First-principles data

We ran r2SCAN on V6CrGa (space group Pm-3) and found that its average DOS within approximately ±0.4 eV of the Fermi level is 1.023 states/eV per atom. We ran HSE06 on the (110) surface of Co4Ga3Ge (space group P4/mmm) (slab thickness = 8.0 Å) and found that its theoretical band gap Eg is 0.00 eV. We ran r2SCAN on Al substituting for Cd in CdZn3S3Se (space group Pma2) (1 in 4) and found that its a-axis lattice constant is 7.894 Å, its length of lattice vector b is 7.884 Å, its c is 5.575 Å, its mean dopant–neighbour distance over the 4 closest atoms is 2.324 Å and its per-atom volume change ΔV/V0 is -0.030 %. When the (100) surface of Co5Cu2 (space group Immm) (6.2 Å film) is calculated with EAM (force field), the surface energy is 2.12 J m⁻².